Simulation summary

| Compound | Space group | Case | Theory | Remark | Result |
|---|---|---|---|---|---|
| InTe (indium(II) telluride) | - | atomically thin sheet, two layers, turned 180°, Te over In | HSE06 hybrid DFT | - | electron affinity 3.82 eV |
| tantalum molybdenum arsenide (TaMoAs₂) | P2₁/m | - | DFT (PBE) | - | calculated bandgap 0.00 eV |
| Cd2Hg2S2TeSe | Pm | 2 + 2 superlattice | Stillinger-Weber (force field) | - | volume per atom 27.7 Å³ per atom |
| BaSrTi₂O₆ (BST 50/50) | Fm3̄m | 1 + 1 superlattice | DFT (PBE) | - | volume per atom 12.7 Å³ per atom |
| Ga₂SeS | - | atomically thin sheet | DFT-LDA | doubtful | electron affinity 3.82 eV |
| PdNiTe2Se2 | P2 | 2 + 2 superlattice | DFT (PBEsol) | - | average distance from Te to its 3 nearest neighbors 2.628 angstrom; average distance from Se to its 3 nearest neighbors 2.473 angstrom |
| YInAlN3 | P3m1 | - | DFT (PBEsol) | - | electron band mass 0.43 m_0 |
| K₂CdPbPSb | Pm | 1 + 1 superlattice | DFT (PBE) | - | E_f -0.27 eV per atom |
| Ta₂W₂GeSi₇ | Imm2 | 1 + 1 superlattice | r2SCAN meta-GGA | - | calculated bandgap 0.00 eV |
| Mn-Ni-Zn compound MnNi₃Zn₄ | P4/mmm | - | MACE-MPA-0 (machine-learned potential) | - | G_VRH 55.79 GPa; Young's modulus (Voigt–Reuss–Hill average) 146.6 GPa; C11 206.3 GPa; C12 63.02 GPa; C13 122.5 GPa; C33 150.5 GPa |
| hafnium zirconium tungsten nitride (HfZrW₂N₄) | P6̄m2 | 1 + 1 superlattice | DFT (PBE) | - | density of states N(E) averaged over approximately EF ± 0.4 eV 0.185 states/eV per atom |
| Be-Cu-Cd compound Be₄CuCd | F4̄3m | - | SCAN | doubtful | density of states N(E) averaged over approximately EF ± 0.4 eV 0.145 states/eV per atom |